- MoF5* + H* → MoF4* + HF* on Mo3Si(110) (Si termination, precovered with 14.8 H per nm²), 1.35 nm² cell: harmonic transition-state theory on RPBE//rev-vdW-DF2 (remark: the layer rearranges into a higher form than its reference, and a lower one may exist; it may split as it lands; only an estimate, as no saddle converged; may be too fast, as any rise to the separated fragments isn't counted) base-10 logarithm of the per-site forward rate constant in s⁻¹ at 200 °C and unit coverages -5.3, base-10 logarithm of the per-site forward rate constant in s⁻¹ at 300 °C and unit coverages -1.9, base-10 logarithm of the per-site forward rate constant in s⁻¹ at 400 °C and unit coverages 0.6
- elementary step TaCl5* → TaCl4* + Cl* on Al3Ta(110) (Al termination) with CH3CH(CH2)CH3 pre-adsorbed at 3.6 per nm², 1.4 nm² cell: harmonic transition-state theory on optB88-vdW//rev-vdW-DF2 (remark: the same calculation in rev-vdW-DF2 missed its lab check on clean surfaces' barriers; the layer rearranges into a higher form than its reference, and a lower one may exist; may be too fast, as any rise to the separated fragments isn't counted) log10 k_fwd (s⁻¹) at 200 °C 9.4, log10 k_fwd (s⁻¹) at 300 °C 10.0, log10 k_fwd (s⁻¹) at 400 °C 10.4, log10 of the probability of reaction per impinging gas molecule at 300 °C, provided the layer does not block it -4.2
- HfZrO4 (HZO) (Pc), N interstitial, net spin 1 μB at charge +2 and 0 μB at charge +1, in a metastable form at charge +1: DD-r2SCAN + one-dimensional multiphonon theory with HSE06 coupling (remark: from an extrapolated curve; other routes probably dominate; such values missed their lab check badly, and real capture can be far faster) direct multiphonon-emission cross section for conduction-band electron capture at 300 K, q = +2 6.5e-24 cm²
- dissociation of adsorbed CCHC to adsorbed CHC and C on the Rh(211) surface with atomic oxygen preadsorbed at a coverage of 19.7 nm⁻², 1.07 nm² cell: r2SCAN+rVV10//rev-vdW-DF2 (remark: the same calculation in rev-vdW-DF2 missed its lab check on clean surfaces' barriers; the surface itself rearranges; the energy of spin polarization is rev-vdW-DF2's; the layer rearranges into a higher form than its reference, and a lower one may exist; may include a further rebuilding of the surface; the slab's lower magnetic state isn't used) forward activation barrier from the adsorbed reactant 2.24 eV